TiNb3Ru6Al2 (P-3m1)
functional: PET-OMat-S (machine-learned potential)
C44: 102.6 GPa
Poisson's ratio (Voigt–Reuss–Hill average): 0.297
isotropic aggregate V_P: 6.231 km s⁻¹
transverse elastic wave velocity in the polycrystal: 3.347 km s⁻¹
Debye temperature Θ_D from the average sound velocity: 450.6 K

Ga3Al2PAs4 (R3m)
functional: SevenNet-l3i5 (machine-learned potential)
C44: 27.72 GPa

yttrium orthocobaltite (R-3c)
functional: DFT-PBE
C44: 105.5 GPa
max. Γ phonon freq. (computed cell): 628.7 cm^-1
Poisson's ratio (Voigt–Reuss–Hill average): 0.308
isotropic aggregate V_P: 7.096 km s⁻¹
transverse elastic wave velocity in the polycrystal: 3.738 km s⁻¹
Debye temperature Θ_D from the average sound velocity: 569.9 K

CdZn3S2Se2 (P3m1)
functional: PET-OMat-S+D3(BJ) (machine-learned potential)
C44: 21.60 GPa